BaMgS2O8 (space group R-3), V substituting for S, 25% V by rMS-RPBEl → net spin magnetic moment per cell 1 μB, largest local spin magnetic moment μ<sub>spin</sub> 0.298 μB
Ir1 Ru1(10-10) (space group #164), 7.0 Å thick film by WC → electronic density of states near the Fermi level (within about 0.2 eV) 1.224 states/eV per atom
Cd1 La1 Mg5 Y1 (space group #123) by DFT-HSE06 → computed band-gap energy 0.0 eV
Ge2 Si3(1 1 0) (space group #15), H-terminated 4.7 Å slab by DFT (LDA) → computed band-gap energy 2.6 eV
LaHCl2 (space group R3m), sheet, 2 layers by HISS+SOC → computed band-gap energy 6.4 eV
Cu2 Hf1 S2 Se1 (space group #11) by DFT-r2SCAN → average S nearest-neighbor distance 2.283 Å, average Se nearest-neighbor distance 2.363 Å
Co1 Fe3 Ge3 Ni2 (space group #38) by DFT-HSE06 → computed band-gap energy 0.0 eV
Br6 Cd1 Cs1 Y1(11-20) (space group #149), 7.2 Å thick film by DFT-r2SCAN → conduction band minimum below the vacuum level 3.1 eV
Hg1 Mg3 O2 S2 (space group #5) by TPSS (remark: doubtful: it includes the strain energy of another functional's geometry) → mixing energy relative to Hg<sub>2</sub>OS and Mg<sub>2</sub>OS in the I-42d structure -21.38 meV/atom
Bi1 Ge1 Na1 Te3(11-20) (space group #156), 10.8 Å thick film by DFT-PBEsol → surface energy 0.4 J/m^2
YCo2BGe (space group I4mm), (100) surface, 5.6 Å film by DFT-r2SCAN → electronic density of states near the Fermi level (within about 0.2 eV) 0.742 states/eV per atom
In8P3As5 (space group R3m), neutral O interstitial, 48-atom cell, from the pure elements by mBEEF (remark: doubtful: it includes the strain energy of another functional's geometry) → defect formation enthalpy ΔH<sub>f</sub> -1.8 eV